DFT results

| Formula | Symmetry | Functional | Result |
|---|---|---|---|
| anti-Ruddlesden–Popper Ca$_4$As$_2$O | - | r2SCAN+rVV10 | volume 22.4 Å³/atom |
| BaHfF$_6$ | P2$_1$2$_1$2, No. 18 | r2SCAN+rVV10 | volume 13.3 Å³/atom |
| ordered W$_{0.5}$Mo$_{0.5}$NiIr | P2$_1$/m, No. 11 | LDA | formation energy -0.22 eV/atom |
| WS$_4$ | Cm, No. 8 | r2SCAN+rVV10 | density 5.00 g/cm³; energy above competing phases 47 meV/atom; cohesive energy 4.64 eV/atom |